According to HSE06, a defect pair of oxygen-site nitrogen and zinc-site aluminum in monoclinic InGaZnO4 (No. 10) (Ga and Zn ordered in rows, charge +1, spin 1/2, on the O site with 2 Ga and 2 Zn at a mean 2.03 Å, about Cs symmetry, nucleus: Al with 4 O at 1.79 to 2.22 Å and 1 N at 1.91 Å, part of the defect, 1.91 Å from the atom with the most spin) (remark: the isotropic part lacks core polarization) has a smallest-magnitude principal value of the ²⁷Al hyperfine tensor of -31.2 MHz, a principal ²⁷Al hyperfine coupling of second-largest magnitude of -33.9 MHz and a ²⁷Al principal hyperfine constant Aii (largest in magnitude) of -33.9 MHz.
According to r2SCAN+rVV10, the reaction [CHO2]* + Ru(tmm)(CO)3 → [CHO2]Ru(tmm)(CO)2* + CO (Ru(tmm)(CO)3 = tricarbonyl(trimethylenemethane)ruthenium) at a full inhibitor layer of HCOOH (bound by HCOOH + OH* → CHO2* + H2O; 4.1 per nm²), less one molecule per cell, on amorphous SiO2 with 4.1 OH per nm² (1.45 nm² cell) (remark: not checked against measurements; one patch of a glass that a learned potential made; the slab has a lower form) has a reaction energy before product desorption, relative to the separated reactants of 0.69 eV and a ΔE, separated reactants → separated products of 0.84 eV.